DFT results

HSE06 ΔSCF gives a Si atom (bonded to 3 O at 1.61 to 1.63 Å and 1 S at 2.12 Å; bonded to the added S; 3.2 Å into the amorphous SiO2 from the interface) at a Si dangling bond (backed by three O) with added SH (charge 0; 3.3 Å into the amorphous SiO2 from the interface) in a stack of SiO2/Si(001) (remark: atoms' shifts narrowly missed their lab check; one small model of the interface; the frozen core made Si's shifts 12% too large in test molecules; includes this model's interface dipole) a Si 2p XPS chemical shift from the mean binding energy inside the defect-free silicon of 3.74 eV.